Calculated properties

ωB97M-V//ωB97X-D3(BJ) run on gas-phase dissociation Cu(nacnac)(CNMe)⁺ → Cu(nacnac) + CNMe⁺, CNMe: methyl isocyanide, nacnac: N,N'-dimethyl-2,4-pentanediiminato (remark: not checked against measurements) finished: 0 K dissociation energy = 6.77 eV
r²SCAN+rVV10 run on single Ta atom adsorbed on V(110) (remark: this method missed its lab check on metal adatoms; the slab's magnetism may be an artefact) finished: adsorption energy referenced to the isolated gas-phase atom (negative if bound) = -6.476 eV
RPBE//rev-vdW-DF2 run on HCOOH* → HCOO* + H* on Cp-precovered Ru(0001) (1.3 Cp/nm²), 1.59 nm² cell (remark: any barrier to entering the layer is left out) finished: apparent activation energy relative to the gas-phase reactant = 0.17 eV
rev-vdW-DF2 run on clean Ir(111), ordered monolayer of the phosphonic acid C6H7O3P (R-PO(OH)2 → RPO3* + H2, R = phenyl), 3.93 molecules per nm², 2 per cell (remark: this kind of calculation missed its lab check) finished: height of the monolayer's topmost atom above that of the uncoated surface, excluding hydrogen atoms = 7.1 Å
DD-PBE0 on HSE06 geometries run on GaN, point defect Ag_{Ga}, charge 0, spin 1, about Cs symmetry, nucleus: N with 3 Ga at 1.89 to 1.92 Å and 1 Ag at 2.13 Å, 3.49 Å from the atom with the most spin, mean of 2 alike finished: ¹⁴N Fermi contact hyperfine constant = 4.34 MHz, ¹⁴N anisotropic hyperfine constant b (A∥ = a + 2b) = 3.86 MHz, ¹⁴N nuclear quadrupole coupling constant = -0.82 MHz, integrated spin magnetization in the atom's Voronoi volume = 0.181 electrons
HSE06 on r²SCAN geometries run on amorphous In-Ga oxide (In:Ga = 2:1), Ga atom (bonded to 4 O; 2.77 Å from the defect) at an O vacancy with one H 2.6 Å away (charge -1; as H on metal; the missing O was bonded to 3 In and 1 Ga; the metals nearest to the vacant site are In at 1.7 Å, Ga at 2.2 Å, In at 2.2 Å, Ga at 2.5 Å and Ga at 3.5 Å) (remark: such values missed their lab check; a learned potential made the glass; metals trap two of the electrons, and in HSE06 such forms are almost never as stable as charge +1; the sign means little, as η is near 1) finished: ⁷¹Ga NMR quadrupolar coupling parameter C_Q = -15.3 MHz
BEEF-vdW on rescaled rev-vdW-DF2 geometries run on subsurface interstitial S under the Si-terminated tetragonal WSi2(112) surface, 1.2 S atoms/nm², most stable site up to 2.15 Å deep (remark: the same calculation in rev-vdW-DF2 missed its lab check on pure metals; metastable, as a structure with a displaced host atom lies over 1 eV lower) finished: E_abs(S) relative to gas-phase H2S minus H2 (negative = energetically favorable) = 4.16 eV, ΔE relative to on-surface S = 5.41 eV
rev-vdW-DF2 run on Si(100)-(2×1) with coadsorbed OH and H (one pair per dimer, all OH along one edge of the dimer row), band of the O-H stretch of hydrogen-bonded OH bonded to Si (one mode per cell) at the reacting site before the step O-H* + O-MoO2Cl* → (O)2MoO2* + HCl (earlier: MoO2Cl2 binds at O-H and loses Cl as HCl), 1.2 nm² cell finished: average length of the stretching bonds = 0.984 Å
RPBE//r²SCAN+rVV10 run on clean Ti(0001), reaction WCl5 → WCl4* + Cl* (dissociative adsorption), 1.19 nm² cell (remark: not checked against measurements; its electronic state is in doubt; may bind too weakly, as it quenches the slab's magnetism in r2SCAN+rVV10; r2SCAN+rVV10's magnetism here may be an artefact) finished: precursor-state adsorption energy before reaction (negative = bound) = -5.72 eV
PBEsol ΔSCF on r²SCAN+rVV10 geometries run on (101)-oriented α-cristobalite SiO2 with 4.9 × 10¹⁴ surface Si-CH3 groups/cm², surface C atom (bonded to 3 H, and to O of the adsorbate; 3.1 Å above the adsorbate-free surface's top heavy atom) beside reacted RuO4 (turned into CH3O4Ru (with CH3 from the slab, on Si)), coverage 0.61 per nm² (remark: its lab check passed, but had no case like this; other products may be lower) finished: C 1s binding energy (referenced to the vacuum level of the adsorbate-free surface, calibrated to one measured line) = 291.85 eV
DFT-r2SCAN run on an N dangling bond (backed by two Si) with O in place of the N near the interface of Si3N4 on the polar faces of GaN, 2.5 Å into the amorphous Si3N4 from interface 2, the N face, (000-1), of GaN against Si3N4 (remark: one site in one model; its depth differs with its charge; not checked against measurements) finished: passivation ΔE referenced to molecular O2 and N2, midgap Fermi level of GaN, negative if exothermic = -4.14 eV
r²SCAN-D4/SMD//B3LYP-D4 run on the aqueous cleavage of the Si-Si bond of Si(OH)3-Si(GeH3)3 (a cluster model of SiGe) by HF2⁻, 3 further explicit waters, etchant at 1 mol/L, associative path (remark: this method missed its lab check) finished: largest free energy barrier at 25 °C measured from the reactants or any preceding minimum = 47.1 kJ/mol, log10 k (Eyring, per bond, k in s⁻¹, 25 °C, 1 M etchant) = 4.5
DFT-r2SCAN run on amorphous Ti42Si8N50 with one Ti atom replaced by Au, mean over sites (remark: not checked against measurements; a learned potential made the glass; some hops don't start from their lowest state; other atoms move most in some hops; only 1 site gave a value; sites were chosen for an easy hop of the host's atom) finished: relative activation energy for vacancy hopping vs Ti (barrier difference less binding) = 0.77 eV
HSE06-D3//r²SCAN+rVV10 run on OH on 4H-SiC(000-1) terminated by one H atom per surface C atom, coverage 1.02 per nm², intact (remark: not checked against measurements; a bond of the surface opens) finished: E_ads (negative for stable adsorption) = -1.28 eV
harmonic transition-state theory on RPBE//rev-vdW-DF2 run on elementary step (CH3)3CNH2* → CH3C(CH2)(CH3)NH2* + H* on CH2CHCH2-covered Mo(110) with 2.7 preadsorbed CH2CHCH2 per nm², 1.12 nm² cell (remark: may be too fast, as any rise to the separated fragments isn't counted; the reactant is unbound in this method, so this means little) finished: log10 of the forward rate coefficient in s⁻¹ at 200 °C = 3.6, log10 of the forward rate coefficient in s⁻¹ at 300 °C = 5.1, log10 of the forward rate coefficient in s⁻¹ at 400 °C = 6.1
LAK on r²SCAN geometries run on amorphous mixed oxide of indium, gallium and zinc in the atomic proportions 1:4:1, O atom (bonded to 3 Ga; 3.28 Å from the defect) at an O vacancy (charge +2; the missing O was bonded to 3 In and 1 Ga; nearest metals In at 2.4 Å, In at 2.5 Å, In at 2.5 Å, Ga at 2.5 Å and Ga at 3.2 Å) (remark: such values missed their lab check; a learned potential made the glass; includes a lasting rearrangement of the glass) finished: C_Q (e²qQ/h) of ¹⁷O = 3.14 MHz